Simulation summary

| compound | symmetry | method | bulk elastic modulus [GPa] |
|---|---|---|---|
| ReCr5 | Cmmm | SevenNet-l3i5 (machine-learned potential) | 228 |
| RbLiCuSe2 | I-4m2 | SevenNet-0 (machine-learned potential) | 21 |
| SrAgSn | P-62m | PBEsol | 49 |
| La2Y2Ge2O | I4/mmm | SevenNet-0 (machine-learned potential) | 75 |